bare Pd(111), surface Pd atom (bonded to H and 9 Pd, and to Si of the adsorbate; 0.1 Å above the adsorbate-free surface's top heavy atom) beside reacted SiH4 (split into SiH (on Pd) and 3 × H (on Pd)), coverage 0.95 per nm² / r2SCAN+rVV10 (remark: other products may be lower) / Pd–H bond length 1.85 angstrom / shortest Pd–Pd bond length 2.72 angstrom / upper end of the Pd–Pd bond-length range 2.90 angstrom / distance from surface Pd to the bonded Si atom of the adsorbate 2.23 angstrom